First-principles data

PbBi$_{4}$Te$_{7}$ (No. 164) by HSE06 + SOC => n$_{i}$(300 K) 1.2e+18 cm^-3, n$_{i}$(600 K) 1e+19 cm^-3, n$_{i}$(900 K) 2.8e+19 cm^-3
Cd$_{2}$OS (No. 122) by HSE06 + SOC => n$_{i}$(900 K) 1.2e+16 cm^-3
SiTe2 (P21/c) by r2SCAN + SOC (remark: The undoped crystal's own electrons and holes change the coefficient by 10 μV/K or more up to 10¹⁸ per cm³ at 900 K, and the second set's often at heavier doping and lower temperature too. Those values hang on the gap, and on giving electrons and holes the same relaxation time. r2SCAN usually makes a gap too narrow. HSE06 gives these bands a gap of 1.17 eV) => n$_{i}$(600 K) 1.8e+16 cm^-3, n$_{i}$(900 K) 5.8e+17 cm^-3
ordered In$_{0.875}$Al$_{0.125}$As (No. 216) by r2SCAN + SOC (remark: The undoped crystal's own electrons and holes change the coefficient by 10 μV/K or more up to 10¹⁸ per cm³ at 600 K and up to 10¹⁹ at 900 K, and the second set's often at heavier doping and lower temperature too. Those values, of which some even have their sign reversed, hang on the gap, and on giving electrons and holes the same relaxation time. r2SCAN usually makes a gap too narrow. HSE06 gives these bands a gap of 0.63 eV) => n$_{i}$(300 K) 2.9e+15 cm^-3, n$_{i}$(600 K) 2.1e+17 cm^-3, n$_{i}$(900 K) 1.2e+18 cm^-3
rock salt NdN by r2SCAN + SOC (remark: The undoped crystal's own electrons and holes change the coefficient by 10 μV/K or more up to 10¹⁹ per cm³ at 300 K, up to 10²⁰ at 600 K and up to 10²⁰ at 900 K, and the second set's often at heavier doping and lower temperature too. Those values, of which some even have their sign reversed, hang on the gap, and on giving electrons and holes the same relaxation time. r2SCAN usually makes a gap too narrow. In the DFT code and without spin-orbit coupling, HSE06 gives these bands a gap of 0.58 eV) => n$_{i}$(300 K) 1.6e+18 cm^-3, n$_{i}$(600 K) 1.6e+19 cm^-3, n$_{i}$(900 K) 4.9e+19 cm^-3
Bi$_{6}$GeTe$_{10}$ (No. 166) by HSE06 + SOC => n$_{i}$(300 K) 1.1e+18 cm^-3, n$_{i}$(600 K) 9.1e+18 cm^-3, n$_{i}$(900 K) 2.8e+19 cm^-3
In$_{2}$Te$_{2}$S (No. 109) by r2SCAN + SOC => n$_{i}$(900 K) 1.6e+16 cm^-3
Sn2P2Se6 (P21/c) by r2SCAN + SOC (remark: The undoped crystal's own electrons and holes change the coefficient by 10 μV/K or more up to 10¹⁸ per cm³ at 900 K, and the second set's often at heavier doping and lower temperature too. Those values hang on the gap, and on giving electrons and holes the same relaxation time. r2SCAN usually makes a gap too narrow. HSE06 gives these bands a gap of 1.67 eV) => n$_{i}$(900 K) 5.2e+16 cm^-3
ordered Mg$_{0.25}$Cd$_{0.75}$Se (No. 215) by r2SCAN + SOC => n$_{i}$(900 K) 3e+15 cm^-3
SrMg2CrN4 (Pmn21) by r2SCAN + SOC => n$_{i}$(900 K) 8.9e+15 cm^-3
Cs$_{2}$Pt (No. 194) by r2SCAN + SOC (remark: The undoped crystal's own electrons and holes change the coefficient by 10 μV/K or more up to 10¹⁸ per cm³ at 900 K, and the second set's often at heavier doping and lower temperature too. Those values hang on the gap, and on giving electrons and holes the same relaxation time. HSE06 gives these bands a gap of 2.17 eV; The holes are so heavy that they may hop rather than move in bands, which the calculation assumes) => n$_{i}$(900 K) 9.4e+16 cm^-3
AsTeS2 (P1) by HSE06 + SOC => n$_{i}$(900 K) 2.1e+16 cm^-3
Zr$_{2}$Pd$_{2}$AlSb (No. 122) by HSE06 + SOC => n$_{i}$(600 K) 1e+17 cm^-3, n$_{i}$(900 K) 2.8e+18 cm^-3
Bi$_{4}$O$_{7}$ (No. 2) by r2SCAN + SOC (remark: The undoped crystal's own electrons and holes change the coefficient by 10 μV/K or more up to 10¹⁸ per cm³ at 900 K, and the second set's often at heavier doping and lower temperature too. Those values hang on the gap, and on giving electrons and holes the same relaxation time. r2SCAN usually makes a gap too narrow. HSE06 gives these bands a gap of 2.14 eV) => n$_{i}$(900 K) 5.6e+16 cm^-3
half-Heusler MgCuBi by r2SCAN + SOC (remark: The undoped crystal's own electrons and holes change the coefficient by 10 μV/K or more up to 10²¹ per cm³ at 300 K, up to 10²¹ at 600 K and up to 10²¹ at 900 K, and the second set's often at heavier doping and lower temperature too. Those values, of which some even have their sign reversed, hang on the overlap, and on giving electrons and holes the same relaxation time. r2SCAN can close a real gap. HSE06 gives these bands no gap) => n$_{i}$(300 K) 1.1e+21 cm^-3, n$_{i}$(600 K) 1.2e+21 cm^-3, n$_{i}$(900 K) 1.2e+21 cm^-3
Y$_{2}$CuInS$_{4}$ (No. 63) by HSE06 + SOC => n$_{i}$(900 K) 1.9e+16 cm^-3